{"compound": "NiIr3Ga4", "space_group": "I4/mmm, #139", "method": "DFT-r2SCAN", "formation energy [eV per atom]": -0.41}
{"compound": "Ag2SnGeSe4", "space_group": "Pmn2_1, #31", "method": "r2SCAN+rVV10", "energy above hull [meV/atom]": 37, "cohesive energy [eV/atom]": 3.34, "density [g/cm³]": 5.75, "formation energy with spin-orbit coupling [eV/atom]": -0.254}